DFT results

Cu in Fm-3m, (331) surface
functional: GGA-PBE
surface energy: 1.53 J/m2
measured: Cu (Fm-3m): mean surface energy = 1.73 J/m² (at high temperature, zero creep)

CaRhSi$_3$ in I4mm, no. 107, (100) face
functional: r²SCAN
surface energy: 1.05 J/m2

monoclinic scandium oxyfluoride, (11$\bar{1}$) face
functional: r²SCAN
surface energy: 0.91 J/m2

RaAuBi in P6$_3$/mmc, no. 194, (11$\bar{2}$0) face
functional: r2SCAN+rVV10
surface energy: 0.71 J/m2

CsCl-type YMg, (210) face
functional: r²SCAN
surface energy: 1.12 J/m2

K2Pd7Sb2 in P321, (0001) surface
functional: r2SCAN+rVV10
surface energy: 0.17 J/m2

Li$_2$Lu$_2$Cu$_2$P$_3$ in P$\bar{3}$m1, no. 164, (01$\bar{1}$3) face
functional: r²SCAN
surface energy: 0.78 J/m2

ErPt$_2$Si$_2$ in I4/mmm, no. 139, (100) face
functional: r²SCAN
surface energy: 1.40 J/m2

KPt$_2$Ge$_2$ in I4/mmm, no. 139, (001) face, another cut
functional: GGA-PBE
surface energy: 0.40 J/m2

CsIrGe in P4/nmm, no. 129, (001) face
functional: GGA-PBE
surface energy: 0.03 J/m2

Ba$_2$MgB$_6$O$_{12}$ in R$\bar{3}$, no. 148, (0001) face
functional: r2SCAN+rVV10
surface energy: 0.70 J/m2

niobium phosphide in Fm$\bar{3}$m, no. 225, (100) face
functional: r2SCAN+rVV10
surface energy: 0.61 J/m2

thallium(III) chloride in Cmcm, no. 63, (021) face
functional: r2SCAN+rVV10
remark: perhaps lowered by a distortion
surface energy: 0.15 J/m2

Rb$_2$Zn$_3$O$_4$ in Iba2, no. 45, (110) face
functional: r2SCAN+rVV10
surface energy: 0.53 J/m2

Os$_2$ZrAl in Fm$\bar{3}$m, no. 225, (110) face
functional: r²SCAN
surface energy: 2.37 J/m2

BaMg$_2$(SO$_4$)$_3$ in R$\bar{3}$c, no. 167, (11$\bar{2}$6) face
functional: r²SCAN
surface energy: 0.59 J/m2

Pt$_2$ZrIn in Fm$\bar{3}$m, no. 225, (211) face
functional: r²SCAN
surface energy: 1.43 J/m2

NaHf$_4$P$_5$ in R$\bar{3}$m, no. 166, (0001) face
functional: r²SCAN
surface energy: 0.67 J/m2

wurtzite lanthanum nitride in P6$_3$mc, no. 186, (10$\bar{1}$0) face
functional: r2SCAN+rVV10
surface energy: 0.98 J/m2

Li2BaPt2 in I4/mmm, (112) surface
functional: r²SCAN
surface energy: 0.74 J/m2

Li$_4$La$_3$Ge$_4$ in Immm, no. 71, (110) face
functional: GGA-PBE
surface energy: 0.88 J/m2

LiRaPt$_2$Al$_2$ in P$\bar{3}$m1, no. 164, (01$\bar{1}$2) face
functional: r2SCAN+rVV10
surface energy: 1.03 J/m2

NaPt$_3$B in Pm$\bar{3}$m, no. 221, (100) face
functional: r2SCAN+rVV10
surface energy: 1.60 J/m2

Sr$_5$Ge$_3$ in I4/mcm, no. 140, (112) face
functional: GGA-PBE
surface energy: 0.55 J/m2

lead titanate in Fd$\bar{3}$m, no. 227, (311) face
functional: r2SCAN+rVV10
surface energy: 0.55 J/m2

Sr$_2$CuO$_2$Br in R$\bar{3}$m, no. 166, (10$\bar{1}$4) face
functional: r2SCAN+rVV10
surface energy: 0.63 J/m2

LaRh2As2 in P4/nmm, (100) surface
functional: GGA-PBE
surface energy: 0.86 J/m2

Ba2NiP in Amm2, (102) surface, no spin
functional: r²SCAN
surface energy: 0.52 J/m2

RaSeS in Fmmm, no. 69, (011) face, another cut
functional: r2SCAN+rVV10
surface energy: 0.55 J/m2

thorium diselenide in Pnma, no. 62, (010) face
functional: r2SCAN+rVV10
surface energy: 0.75 J/m2

4H-silver, (10$\bar{1}$2) face
functional: r²SCAN
surface energy: 0.97 J/m2
measured: Ag (Fm-3m): mean surface energy = 1.12 J/m² (at the melting point)

KZr$_4$Se$_5$ in P6$_3$/mmc, no. 194, (0001) face
functional: r²SCAN
surface energy: 0.87 J/m2